DFT results

We ran DD-PBE0 on HSE06 geometries on a substitutional iron impurity at the aluminum site (Fe_{Al}) in α-Al2O3 (space group R-3c, no. 167) (spin-3/2 center with charge -2 and roughly C3 symmetry) and found that its summed spin population Σρ(Al) is 0.00 electrons, its summed spin population Σρ(Fe) is 2.83 electrons and its summed spin population Σρ(O) is 0.17 electrons.
When P_Si at a single Shockley stacking fault (1SSF) of type (4,2) on (0001) in SiC (space group P63mc, no. 186) (6H, Zhdanov sequence towards the Si face, q = +1) is calculated with DFT (r2SCAN) (remark: not checked against measurements), the dopant segregation energy at the site closest to the fault plane, taken from the side of the polar fault with the lower dopant energy, negative values meaning segregation is favored is 0.059 eV and the dopant segregation energy at the most favorable site near the fault, taken from the side of the polar fault with the lower dopant energy, negative values meaning segregation is favored is 0.016 eV.
We ran DFT (r2SCAN) on an O atom (bonded to 1 Ga and 2 Zn; 3.36 Å from the defect) at interstitial H (charge -1; as a hydroxyl; nearest metals Ga at 2.5 Å, Zn at 2.7 Å, In at 3.0 Å, In at 3.2 Å and Zn at 3.6 Å) in amorphous-phase InGaZnO4 (remark: not checked against measurements; a learned potential made the glass; metals trap two of the electrons, and in HSE06 such forms are almost never as stable as charge +1; includes a lasting rearrangement of the glass; without the cell's charged background, about 0.2 eV higher per unit of positive charge; with the core hole its sign may differ) and found that its O 1s binding energy shift in the initial-state approximation, relative to the O mean in the pristine film is -0.30 eV and its O 1s binding energy shift in the initial-state approximation, relative to the same atom without the defect is -0.23 eV.
When Si3N4 (space group P63/m, no. 176) (beta-Si3N4 structure type, [2-1-10] compression test, cell otherwise relaxed) is calculated with DFT (r2SCAN), the lateral strain ε_lat normal to the plane containing the load axis and [0001] at 0.8% longitudinal compressive strain is 0.3 %, the lateral strain ε_lat normal to the plane containing the load axis and [0001] at 2% longitudinal compressive strain is 0.8 %, the lateral strain ε_lat normal to the plane containing the load axis and [0001] at 4% longitudinal compressive strain is 1.7 %, the lateral strain ε_lat normal to the plane containing the load axis and [0001] at 6% longitudinal compressive strain is 2.5 %, the lateral strain ε_lat normal to the plane containing the load axis and [0001] at 8% longitudinal compressive strain is 3.3 % and the lateral strain ε_lat normal to the plane containing the load axis and [0001] at 10% longitudinal compressive strain is 4.0 %.
When NH2 at the mono-H-terminated Si(110) surface, one H per topmost Si (coverage 0.80 per nm², reacted: NH3 (with H from the surface, on Si)) is calculated with rev-vdW-DF2//r2SCAN+rVV10 (remark: not checked against measurements; electrons probably enter the slab's conduction band, so it's sensitive to the cell and method; other products may be lower), the adsorption energy of the reacted state relative to the gas-phase molecule (negative if exothermic) is -1.85 eV.
When adsorbed CCHCHCHO on Mo(321) is calculated with rev-vdW-DF2, the q_Bader(ads) is -2.07 e, the adsorption-induced work function change at a coverage of one adsorbate per 1.11 nm² is -0.29 eV and the highest harmonic vibrational frequency of the adsorbate is 3049 cm^-1.
When the initial uptake of HfCl4 after the inhibitor (dimethylamino)trimethylsilane (100 Pa; a full layer wherever it stays) on bare Cu(111) surface relative to amorphous SiO2 with 4.1 OH nm⁻² (precursor pressure at the surface 10 Pa) is calculated with transition-state theory on optB88-vdW//r2SCAN+rVV10 (no better than guessing on published processes) (remark: r2SCAN+rVV10 missed its lab check on sticking probabilities; first steps on ideal surfaces, not a film's selectivity; one patch of a glass that a learned potential made; the limits are for a further step that takes 1 s or no time; the slab has a lower form; this approach missed its lab check on selectivity; uptake on SiO2 may be too high), the lower limit of the common logarithm of the Cu(111)-to-SiO2 uptake-rate ratio at 150 °C is 4.6, the lower limit of the common logarithm of the Cu(111)-to-SiO2 uptake-rate ratio at 250 °C is 1.6, the upper bound of log_10(r_Cu(111)/r_SiO2), r = uptake rate, at 150 °C is 12.7 and the upper bound of log_10(r_Cu(111)/r_SiO2), r = uptake rate, at 250 °C is 11.2.
When monoclinic (P21/c) ZrO2 with Si on 12.5% of the cation sites (stress-free, one quasi-random Zr28Si4O64 cell) is calculated with DFT (PBEsol) (remark: not checked against measurements; the monoclinic phase is strongly distorted; a more distorted form of the stress-free monoclinic phase is lower), the computed energy band gap (counting any defect levels) is 3.58 eV.
We ran PBEsol ΔSCF on HSE06 geometries on an O atom (bonded to 2 Zn at 2.02 to 2.04 Å and 2 Hf at 2.11 to 2.20 Å; 0.6 Å into the amorphous InGaZn4O7 from the interface) in a stack of amorphous HfO2 on amorphous InGaZn4O7 (remark: atoms' shifts narrowly missed their lab check; one small model of the interface) and found that its EB − ⟨EB⟩ for O 1s (average taken inside the amorphous InGaZn4O7) is -0.07 eV, its initial-state O 1s CLS (vs. a-InGaZn4O7 interior average) is -0.29 eV and its final-state term of ΔEB(O 1s) relative to the mean line inside the a-InGaZn4O7 is 0.22 eV.
We ran RPBE//rev-vdW-DF2 on the surface reaction cyclo[C(C(C)(CH3))CHCC(C)CHCH](a) → cyclo[C(C(C)(CH2))CHCC(C)CHCH](a) + H(a) on the Ru(10-11) facet and found that its activation barrier relative to the adsorbed reactant is 1.01 eV.
We ran r2SCAN+rVV10 on a C atom (bonded to 3 H and C; 1.4 Å above the adsorbate-free surface's top heavy atom; one of 2 alike) of intact adsorbed InEt3 on (101) face of alpha-cristobalite SiO2 carrying 4.9 hydroxyls per square nanometre as single silanols (adsorbed at an areal density of 0.61/nm²) and found that its d_min(C–H) is 1.09 Å, its longest C–H bond length is 1.10 Å and its bonded C–C distance is 1.53 Å.
We ran RPBE on an O vacancy near the interface of amorphous SiO2 on amorphous InGaZnO4 (model 2) (6.4 Å into the amorphous InGaZnO4 from interface 2, total charge 0, reaction: the O vacancy + H2 → 2 H on its cations) (remark: one path at one site in one model; not checked against measurements) and found that its ETS relative to neutral site + H2(g) is 2.20 eV and its relative energy of the final state (zero: separated neutral site and H2 gas molecule) is 1.12 eV.
When one triplet O2 molecule in Si28B24N54C8H10 model of amorphous SiBCN with 8 at.% hydrogen (at the limiting constriction of one cell, ringed by 5 Si, 4 B, 1 C and 8 N atoms, centre 1.67 Å from the nearest atom of the unperturbed matrix, nearest contact O–H at 1.85 Å) is calculated with transition-state theory on r2SCAN+rVV10 (remark: not checked against measurements; the glass is a bond-switching model; the search can miss sites where the gas takes an electron or reacts; may hold only below about 10^5 Pa; for the intact gas, which may also react with the glass; another electronic state may be lower; uncertain by an order of magnitude or more; a real film may be far more permeable), the log_10 of the 25 °C dilute-gas permeability through that cell, expressed in mol s⁻¹ m⁻¹ Pa⁻¹ is -20.7.
We ran r2SCAN+rVV10 on a free-standing HfO2 slab (parent phase: tetragonal P42/nmc, orientation: (101), cation layers: 5) (indexed with a = 3.6 Å, b = 3.6 Å, c = 5.2 Å, 2 × (O → 2 F) per 45 Å² surface cell on each side) (remark: the same calculation in HSE06 missed its lab check; it may have no barrier to the lower form; only metastable; the k-mesh can miss a band edge) and found that its depth of the bulk valence band maximum below the average of the two surface vacuum levels is 9.21 eV.
We ran transition-state theory on r2SCAN+rVV10 on the reaction [CH2O]* + Mo(NtBu)2(NMe2)2 → NMe2* + [CH2O]Mo(NtBu)2(NMe2)* (Mo(NtBu)2(NMe2)2 = bis(tert-butylimido)bis(dimethylamido)molybdenum) at a full inhibitor layer of trimethoxy(propyl)silane (bound by Si(nPr)(OMe)3 → SiC5H13O2* + CH2O* + ½ H2; 2.0 per nm²), less one molecule per cell, on bare W(110) (1.48 nm² cell, gas at 10 Pa) (remark: not checked against measurements; an unconfirmed saddle; the reference layer relaxed to a lower form; with estimated vibrations) and found that its log10 of the pre-exponential factor for the reaction from the adsorbed state in s⁻¹ at 250 °C is 13.1 and its log10 of the first-order rate constant for reaction of the adsorbed species, in s⁻¹, at 250 °C is -0.3.
When an O atom (bonded to H and C, and to Ir of the surface; donating an H bond to O) of intact adsorbed acetylacetone (enol) on Ir(111), with a quarter layer of O in fcc hollows (2×2) (coverage 0.98 per nm²) is calculated with RPBE ΔSCF on r2SCAN+rVV10 geometries (remark: its lab check passed, but had no case like this; a bond of the surface opens), the Fermi-referenced O 1s XPS binding energy calibrated to a single measured peak is 531.52 eV.